First-principles data

At the HSE06 level, Nb2Cr3Mo (space group R-3m) (+1% biaxial strain in the (0001) plane) shows a calculated band gap of 0.00 eV.